Compound; Symmetry; Method; Result
zirconium osmium nitride (Zr4Os2N); Fd-3m, No. 227; r2SCAN; "Zr 4d projected DOS at the Fermi level (states/eV per Zr atom) 0.28; Os 5d projected DOS at the Fermi level (states/eV per Os atom) 0.30; N 2p projected DOS at the Fermi level (states/eV per N atom) 0.024"
Ag2PbSnBr6; R-3; r2SCAN; band gap Eg neglecting spin-orbit coupling (r2SCAN) 2.34 eV
Ag-Au compound Ag6Au5; C2/m, No. 12; r2SCAN; "shortest Ag–Ag bond length 2.81 angstrom; shortest Au–Au bond length 2.81 angstrom; nearest-neighbour bond length d(Ag–Au) 2.83 angstrom"
Ba-Hg-In compound Ba4HgIn; P4/mmm, No. 123; r2SCAN; "main component Vzz of the EFG tensor at In -6.42 ×10²¹ V/m²; asymmetry parameter of the electric field gradient at In 0.00; absolute value of eQV_zz/h at the indium nucleus 120 MHz; maximum indium nuclear quadrupole resonance (NQR) frequency 20.0 MHz"
Ba5PuN4H2; Amm2; r2SCAN; "Nv at room temperature 2.4e+20 cm^-3; VB1–VB2 splitting in the spin channel of the VBM 0.00 eV; energy spacing ΔE between the α- and β-spin valence-band tops 0.34 eV"
calcium silver palladium fluoride (CaAg2PdF6); C2/m, No. 12; r2SCAN; "average Bader volume per Ag atom 19.1 Å3; average Bader volume per Ca atom 11.8 Å3; average Bader volume per Pd atom 16.2 Å3; average Bader volume per F atom 13.3 Å3"
CaYAuZn; P4mm; r2SCAN; "⟨q_Bader⟩(Ca) 1.34 e; ⟨q_Bader⟩(Y) 1.61 e; ⟨q_Bader⟩(Au) -1.70 e; ⟨q_Bader⟩(Zn) -1.26 e"
ZrNiGe; P21/m; r2SCAN; N(EF) 0.29 per eV per atom